Formula & Symmetry & System & Method & Remark & Result \\
\hline
a-In-Ga-O (cation ratio In:Ga = 1:5) & - & O atom (bonded to 3 Ga at 1.82 to 2.02 Å), non-defective cell, melt-quench realization 7 & LAK on r²SCAN geometries & such values missed their lab check; a learned potential made the glass & quadrupole coupling C_Q of ¹⁷O 4.47 MHz \\
Zn$_2$SnO$_4$ (P$_{4122}$) with 1.56% of the O atoms replaced by F (7.7×10²⁰ cm⁻³) & - & ordered neutral dopant array, site next to 3 zinc and 1 tin atoms, undoped r2SCAN cell, site symmetry 1, no spin-orbit coupling & TASK on r²SCAN geometries & the same calculation in HSE06 missed its lab check; another form is close in energy, and other methods may prefer it & calculated change in the band gap (undoped host with as many electrons in jellium) -0.028 eV; rise of the absorption edge (undoped host with as many electrons in jellium) 0.858 eV; optical effective mass (undoped host with as many electrons in jellium) 0.414 m_e; unscreened plasma energy (undoped host with as many electrons in jellium) 1.60 eV \\
gaseous Ru(CH3CH2O)F4 & - & - & ωB97X-D3(BJ) & - & dipole moment 3.66 D \\
fluorinated m-HfO$_2$(001) with 7.6 bridging F/nm² & - & C atom (bonded to 3 H and C; one of 2 alike) of intact adsorbed acetylacetone (enol), adsorbed at an areal density of 0.95/nm² & r²SCAN ΔSCF on r²SCAN+rVV10 geometries & its lab check passed, but had no case like this; one of several forms of this termination; the surface is metastable, as it has a lower form & core-level C 1s binding energy (from the vacuum level of the adsorbate-free surface, calibrated to one measured line) 291.18 eV \\
AlH(CH$_3$)$_2$Cl* dissociating to AlH(CH$_3$)$_2$* + Cl* on Al/Cu-terminated η2-CuAl(001) (b < c < a) & - & - & rev-vdW-DF2 & this method missed its lab check & activation barrier from the adsorbed reactant 0.23 eV \\
a-In–Ga–Zn–O with cation ratio In:Ga:Zn = 3:1:2 & - & O atom (of a hydroxyl; neighbours Ga at 1.86 Å (which has 5 O), In at 2.11 Å (6 O); H at 1.015 Å; 1.01 Å from the defect) at interstitial H (charge +1; as a hydroxyl; nearest metals Ga at 2.3 Å, In at 2.7 Å, In at 2.7 Å, In at 2.9 Å and In at 2.9 Å) & r²SCAN with a full core hole & such values missed their lab check; a learned potential made the glass; includes a lasting rearrangement of the glass & shift of the onset of the O K-edge absorption (relative to the same atom without the defect) 1.39 eV; shift of the centroid of the O K-edge absorption (relative to the same atom without the defect) 1.50 eV \\
CH$_3$C(CH$_3$)NCCH$_3$(ads) → CH$_3$C(CH$_3$)N(ads) + CH$_3$C(ads) on NiAl(100) with Al termination & - & - & harmonic transition-state theory on optB88-vdW//rev-vdW-DF2 & the same calculation in rev-vdW-DF2 missed its lab check on barriers; a structure isn't fully relaxed & log10 of the forward rate constant in s⁻¹ (200 °C) 7.1; log10 of the forward rate constant in s⁻¹ (300 °C) 8.4; log10 of the forward rate constant in s⁻¹ (400 °C) 9.4; log10 of the backward rate constant in s⁻¹ (300 °C, per site at unit coverages) -3.4 \\
Sb_n cluster (n = 4) adsorbed on a 1T-phase PtSe$_2$ monolayer & - & putative global minimum, unreacted with the surface & rev-vdW-DF2 & the same calculation in r2SCAN+rVV10 missed its lab check; the intact adatom is only metastable & binding energy per atom against isolated adatoms (positive if bound) 1.74 eV; energy to detach one atom as an isolated adatom 2.71 eV \\
threefold-coordinated C with one dangling bond and three C neighbours, near the SiO$_2$/diamond(111) interface & - & 0.9 Å into the diamond from interface 1 & HISS & one site in one model; the same calculation in HSE06 failed its lab check on Si and SiC & effective correlation energy U (charge 0) 3.65 eV \\
Mo((CH$_3$)$_3$CN)2(N(CH$_3$)$_2$)2* → Mo((CH$_3$)$_3$CN)2(CH$_3$NCH$_2$)(N(CH$_3$)$_2$)* + H* on Mo(321) with 5.4 CH$_3$/nm² preadsorbed & - & lateral cell area: 1.67 nm² & optB88-vdW//rev-vdW-DF2 & the same calculation in rev-vdW-DF2 missed its lab check on clean surfaces' barriers; the layer rearranges into a higher form than its reference, and a lower one may exist; an adsorbed state may be short-lived; the barrier may be far too high, as the path may not begin at the reactant's lowest pose; the search may have missed a lower arrangement of the layer & activation barrier from the adsorbed reactant 1.34 eV \\
reaction Ti(N(CH3)2)4* → Ti(CH3NCH2)(N(CH3)2)3* + H* on Si-terminated C54-TiSi2(111) precovered with 13.2 H per nm² & - & lateral cell area: 1.82 nm² & harmonic transition-state theory on rev-vdW-DF2 & this method missed its lab check on clean surfaces' barriers; the surface itself rearranges; the layer rearranges into a lower form than its reference; the layer has a lower arrangement that the search missed; counts from the reactant's rearranged layer; the search may have missed a lower arrangement of the layer; may include a further rebuilding of the surface; may be too fast, as any rise to the separated fragments isn't counted & log10 of the forward rate constant in s⁻¹ (200 °C) -1.2; log10 of the forward rate constant in s⁻¹ (300 °C) 0.8; log10 of the forward rate constant in s⁻¹ (400 °C) 2.2 \\
amorphous In-Ga-Zn oxide (In:Ga:Zn = 3:1:1) & - & Ga atom (bonded to 6 O; 2.62 Å from the defect) at interstitial H (charge +1; as a hydroxyl; nearest metals Ga at 2.4 Å, In at 2.6 Å, Ga at 2.6 Å, In at 2.9 Å and In at 2.9 Å) & r2SCAN meta-GGA & such values missed their lab check; a learned potential made the glass; the sign means little, as η is near 1 & quadrupole coupling C_Q of ⁷¹Ga -16.3 MHz; field-gradient asymmetry η 0.91 \\
a-In-Ga-O (cation ratio In:Ga = 1:2) & - & O atom (bonded to 1 In and 2 Ga; 2.99 Å from the defect) at interstitial H (charge -1; as a hydroxyl; nearest metals Ga at 2.3 Å, Ga at 2.5 Å, In at 2.5 Å, Ga at 2.9 Å and In at 3.0 Å) & LAK on r²SCAN geometries & such values missed their lab check; a learned potential made the glass; metals trap two of the electrons, and in HSE06 such forms are almost never as stable as charge +1; includes a lasting rearrangement of the glass & quadrupole coupling C_Q of ¹⁷O 4.81 MHz \\
diamond cubic silicon & - & pair made of a substitutional Au dopant and interstitial Fe, charge +1, spin 1, about Cs symmetry, nucleus: Si with 4 Si at 2.35 to 2.36 Å, 4.94 Å from the atom with the most spin & PBEsol on HSE06 geometries & another electronic state than HSE06's; may be spin-contaminated; the isotropic part lacks core polarization & isotropic ²⁹Si hyperfine coupling a 4.21 MHz; axial ²⁹Si hyperfine coupling b (A∥ = a + 2b) 0.46 MHz \\
a-Al$_2$O$_3$/a-InGa$_3$Zn$_2$O$_8$ stack & - & O atom (bonded to 4 Al at 1.89 to 2.13 Å; 2.6 Å from the defect's centre; 1.9 Å into the amorphous Al2O3 from the interface) at an O vacancy (charge 0; 1.9 Å into the amorphous Al2O3 from the interface) in a stack & r²SCAN ΔSCF on HSE06 geometries & atoms' shifts narrowly missed their lab check; one small model of the interface & core-level O 1s binding-energy shift (relative to the mean line inside the amorphous Al2O3 without the defect) 0.45 eV \\
zinc-blende gallium arsenide & F$\bar{4}$3m & pair made of a Mg dopant on a Ga site and a Se dopant on an As site, charge 0, atom: As with 3 Ga at 2.42 to 2.43 Å and 1 Mg at 2.53 Å, 2.5 Å from the defect & r²SCAN ΔSCF & such values missed their lab check; one k-point can split like atoms by about 0.3 eV & core-level As 3d binding-energy shift (relative to the perfect crystal) -0.43 eV; initial-state part of the As 3d shift (relative to the perfect crystal) -0.52 eV; final-state (screening) part of the As 3d shift (relative to the perfect crystal) 0.09 eV \\